DFT results

short-circuited W(110)/Pca2_1-Hf0.5Zr0.5O2(001)/W(110) heterostructure, 8 cation planes thick, ordered alloy, bcc W strained to fit the film, abrupt single-domain model, polarization counted from cubic fluorite, with Mo in place of the metal of the electrode's first plane at its top interface, polarized away from the top interface, at the interface that the polarization points away from by r²SCAN+rVV10 (remark: not checked against measurements) => number of contacts per unit area between film Hf and electrode Mo atoms 11.4 per nm², shortest distance from a film hafnium atom to an electrode molybdenum atom 2.95 angstrom, mean interfacial bond length between film Hf and electrode Mo 3.37 angstrom